Computed values

cubic Ge$_{5}$C$_{3}$ (space group No. 215)
functional: DFT-PBE
remark: without LO-TO splitting
highest optical phonon frequency at Γ: 583 1/cm

rhombohedral CoFe (space group No. 166)
functional: SevenNet-l3i5 (machine-learned potential)
formation enthalpy: -0.11 eV atom⁻¹